Simulation summary

formula, space group, method, theoretical min. direct gap [eV], theoretical fundamental gap including spin–orbit effects [eV], mass per unit volume [g/cm³], energy relative to competing phases [meV atom⁻¹]
SrSn2O5, #63, hybrid DFT (HSE06), 3.46, 3.09, 6.02, 126